Crystal, Case, Method, Remark, E_seg at the most stable site vs. the same site type in bulk NiAl (negative if bound) [eV]
CsCl-type NiAl bicrystal with Ag-for-Ni substitution at its Σ5 (310)[001] symmetric tilt boundary, solute coverage 1.29 atoms/nm², r²SCAN, not checked against measurements, -0.82